Simulation summary

compound, symmetry, case, method, remark, result
Nb5VMo6Si4, C2, -, DFT-r2SCAN, -, average distance d_avg from V to the 14 nearest atoms 2.858 Å; average distance d_avg from Nb to the 14 nearest atoms 2.884 Å
Ni4In3Bi3, Pm, -, DFT-HSE06, -, K0 74 GPa
Cu2ZrTe3(0 0 1), "C2/m, No. 12", d_slab = 7.1 Å, BEEF-vdW, -, work function φ 4.38 eV
ZrCrNi4, "F-43m, No. 216", -, OFR2, not the ground state, DOS within ~0.4 eV of EF 0.977 states/eV per atom; spin polarisation in the vicinity of the Fermi level 6.81 %; maximum local spin moment 3.416 μ_B
Cu2Al2SSe3, "C2, No. 5", "Co on the Cu site, doped with 25% cobalt", DFT (LDA), doubtful, calculated largest gap near EF 0.284 eV
Nb5Ni, -, "(010) film, about 13 Å thick ({110} on the underlying cubic axes), with V for the outermost Nb", DFT-HSE06, -, DOS within ~0.2 eV of EF 1.019 states/eV per atom
Fe11Si5, "Pm-3m, No. 221", "Ru on the Si site (site 3 of 3), 1-in-10 replacement", PBEsol+DMFT, -, largest paramagnetic-state d-shell local moment at long times 2.269 μ_B; highest instantaneous on-site magnetic moment of the d electrons 2.572 μ_B
Ta3W3Mo, "R3m, No. 160", "Re on the Mo site, 1-in-4 replacement", DFT-HSE06, -, DOS within ~0.4 eV of EF 0.498 states/eV per atom